Calculated properties

DFT (r2SCAN) predicts that a Ga atom (bonded to 4 O; 3.26 Å from the defect) at an O vacancy holding one H (charge -1; as H on metal; the missing O was bonded to 1 In, 2 Ga and 1 Zn; nearest metals Zn at 1.9 Å, Ga at 1.9 Å, In at 2.5 Å, Ga at 2.9 Å and Ga at 3.1 Å) in InGaZnO$_{4}$ (amorphous) (remark: not checked against measurements; a learned potential made the glass; it may ionize in a larger cell; metals trap two of the electrons, and in HSE06 such forms are almost never as stable as charge +1; includes a lasting rearrangement of the glass; without the cell's charged background, about 0.2 eV higher per unit of positive charge; with the core hole its sign may differ) has an initial-state Ga 1s core-level binding energy shift relative to the Ga average in the defect-free film of 0.27 eV and a Ga 1s binding energy shift in the initial-state approximation, relative to the same atom without the defect of 0.27 eV.
ωB97X-D3(BJ) predicts that the reactant complex (RC) of the protolysis Ni(NH$_{2}$)Cl(g) + NH$_{3}$(g) → Ni(NH$_{2}$)$_{2}$(g) + HCl(g) (triplet state) has a ΔS with respect to the free reactants at 298 K and 1 bar of -125.2 J/(mol K), a net charge of the first reactant fragment from Hirshfeld population analysis of -0.26 e and a fragment spin population of reactant 1 of 1.94.
rev-vdW-DF2 gives dissociation of adsorbed HI into H and I on the mixed Al/Ir-terminated (110) surface of IrAl at a precoverage of 4.9 I per nm² (supercell area of 1.02 nm²) a TS I···H distance (bond cleavage) of 1.75 Å, a ν$_{imag}$ of the transition state (magnitude, slab frozen) of 444 1/cm, a q$_{Bader}$(ads) at the TS of 0.08 e and a zero-point vibrational energy correction to the forward reaction barrier of -0.04 eV.
ωB97M-V//ωB97X-D3(BJ) gives the protolytic elimination of HBr from TaH$_{2}$Br$_{3}$ + H$_{2}$ to form TaH$_{3}$Br$_{2}$ in the gas phase a quantum tunnelling correction factor at 100 °C from the Eckart model for the highest transition state of 1, a quantum tunnelling correction factor at 200 °C from the Eckart model for the highest transition state of 1, a quantum tunnelling correction factor at 300 °C from the Eckart model for the highest transition state of 1 and a quantum tunnelling correction factor at 400 °C from the Eckart model for the highest transition state of 1.
DFT (r2SCAN) predicts that an O atom (bonded to 3 In and 1 Zn; to 3 In without the defect; 3.69 Å from the defect) at interstitial H (charge -1; as a hydroxyl; nearest metals Zn at 2.3 Å, Zn at 2.6 Å, In at 2.7 Å, In at 2.7 Å and In at 3.0 Å) in indium zinc oxide (amorphous, 5 In per 1 Zn) (remark: such values missed their lab check; a learned potential made the glass; it may ionize in a larger cell; metals trap two of the electrons, and in HSE06 such forms are almost never as stable as charge +1; includes a lasting rearrangement of the glass) has an electric quadrupole coupling constant C_Q of the O-17 nucleus of 4.20 MHz and an EFG tensor asymmetry of 0.34.
binary-encounter-Bethe (BEB) theory on G0W0 levels//ωB97X-D3(BJ) predicts that gaseous YCl2(NEt2) (name: dichloro(diethylamido)yttrium) (remark: not checked against measurements) has a total electron-impact ionization cross section at 70 eV of 25.5 Å², a total electron-impact ionization cross section at 100 eV of 24.6 Å², a total electron-impact ionization cross section at 200 eV of 19.2 Å², a total electron-impact ionization cross section at 500 eV of 11.1 Å² and a total electron-impact ionization cross section at 1000 eV of 6.69 Å².
ωB97M-V/SMD//B3LYP-D4 with no outer waters predicts that the aqueous equilibrium [AsO2(C2H3O2)(OH)]⁻ + C2H4O2 ⇌ [AsO(C2H3O2)2(OH)2]⁻ (ligand, in any protonation state: acetate) (remark: not checked against measurements, and ωB97M-V/SMD's mean absolute error on binding constants is 9.3 log units) has a logarithmic equilibrium constant log K at 25 °C of -4.0 and a ΔG° of reaction at 25 °C of 22.9 kJ mol⁻¹.
transition-state theory with Eckart tunneling on CCSD(T)//ωB97X-D3(BJ) predicts that the gas-phase insertion reaction of GeH2 with TiI4 giving Ti(GeH2I)I3 (remark: the same calculation in ωB97M-V missed its lab check on rates; in ωB97M-V at 300 °C it's limited by collisions, so only an upper bound; overstated, as the saddle lies below the reactants; may be far slower at low pressure; its basis overbinds saddles with such heavy atoms, so the barrier is probably too low) has a log10 k$_{HPL}$ at 100 °C (k in cm³/molecule/s) of -9.6, a log10 k$_{HPL}$ at 200 °C (k in cm³/molecule/s) of -9.5, a log10 k$_{HPL}$ at 300 °C (k in cm³/molecule/s) of -9.5 and a log10 k$_{HPL}$ at 400 °C (k in cm³/molecule/s) of -9.4.
DD-PBE0 on HSE06 geometries gives Cr on Al's site in alpha-Al2O3 (R-3c) (charge +1, spin 1, about C1 symmetry, nucleus: Al with 6 O at 1.85 to 1.96 Å, 3.26 Å from the atom with the most spin, mean of 2 alike) a quadrupole coupling constant C$_{Q}$(²⁷Al) of -1.78 MHz and an atomic spin population (Voronoi partitioning) of 0.003 electrons.
DD-r²SCAN gives a Mg$_{Si}$-P$_{C}$ pair in 4H-SiC (P6$_{3}$mc) (on the quasi-cubic site of C and the quasi-cubic site of Si, net spin 2 μB at charge +1 and 1 μB at charge 0) (remark: the spin is unsure; from an extrapolated curve; such barriers missed their lab check, and real ones can be far lower) a classical barrier to hole trapping by the defect in charge state 0, from configuration-coordinate curves of 0.04 eV.
PBE0-D3(BJ)/SMD//B3LYP-D4 gives aqueous H$_{2}$O$_{2}$–HCl oxidation of the Ge–H bond of GeH$_{2}$(SiH$_{3}$)–H as a molecular model of SiGe (3 more explicit waters, c(etchant) = 1 mol/L, etchant preassembled, oxidation in one step) (remark: this method missed its lab check; the change with temperature is unreliable; B3LYP-D4 and ωB97M-V disagree, so the saddle may be misplaced; ωB97M-V's barriers for Ge and SiGe are far above those from measured etch rates) a log10 of the Eyring rate constant per bond (s⁻¹) at 80 °C and 1 M preassociated etchant of -4.0.
LAK with a full core hole on r²SCAN geometries predicts that an O atom (neighbours Ga at 1.86 Å (which has 4 O), Ga at 1.93 Å (4 O), Ga at 2.14 Å (5 O), Zn at 2.24 Å (6 O)) in amorphous In-Ga-Zn oxide (In:Ga:Zn = 1:2:1) (defect-free, quenched sample 7, 1 eV broadening, energy scale calibrated to ZnO's measured peak) (remark: such values missed their lab check; a learned potential made the glass) has an onset energy of the oxygen K-edge NEXAFS spectrum at the 0.25 Mb level of 532.67 eV, an O K-edge XAS intensity-weighted average energy (IWAE, 528–548 eV) of 538.51 eV, an E$_{peak}$ (O K-edge XAS, peak 1 of 2) of 534.5 eV and an O K-edge absorption peak energy (2nd of 2 peaks) of 537.9 eV.